DFT results

Crystal & Symmetry & Case & Theory & Remark & Result \\
\hline
MgLaRh$_{4}$ & F$\bar{4}$3m, cubic & neutral antisite Rh on the La sublattice ($\mathrm{Rh_{La}}$), 24-atom simulation cell & AM05 & - & N(E) within ~0.4 eV of E$_{F}$ 1.012 states/eV per atom \\
PdNiCu$_{2}$ & R$\bar{3}$m, rhombohedral & - & LDA & doubtful: it includes the strain energy of another functional's geometry & E$_{form}$ 0.0 eV/atom \\
FeSi2 & P4/mmm & (101) surface, 9.5 Å film & r2SCAN & - & surface formation energy 1.7 J m⁻² \\
TiGa2 & I41/amd & (001) surface, 18.1 Å film & vdW-DF-cx & doubtful: it includes the strain energy of another functional's geometry & surface formation energy 1.6 J m⁻² \\
V$_{5}$Se$_{4}$ & I4/m, tetragonal & Si on the vanadium site ($\mathrm{Si_{V}}$) (12-fold site), with 10% silicon & PBEsol & - & N(E) within ~0.4 eV of E$_{F}$ 0.840 states/eV per atom \\
In$_{2}$Ga$_{3}$AlSb$_{6}$ & P$\bar{4}$m2, tetragonal & - & HSE06 & - & cell length a 4.438 Å; c-axis lattice parameter 18.87 Å \\
Ga$_{2}$AsBi & I$\bar{4}$2d, tetragonal & - & PET-OMat-S (machine-learned potential) & - & modulus of rigidity (Hill average) 27.65 GPa; E$_{VRH}$ 68.46 GPa; single-crystal elastic constant C11 69.46 GPa; single-crystal elastic constant C12 30.89 GPa; single-crystal elastic constant C13 30.90 GPa; single-crystal elastic constant C33 67.58 GPa \\
SrLaAgSTe$_{2}$ (010) surface & Cmcm, orthorhombic & 14.4 Å slab & WC & doubtful: it includes the strain energy of another functional's geometry & surface formation energy 0.6 J m⁻² \\